At the DFT (LDA) level, hexagonal SnNi5 (space group No. 189) shows a density of states within about 0.2 eV of the Fermi energy of 1.415 states/eV per atom and a largest local spin magnetic moment μ_spin of 0.000 Bohr magnetons.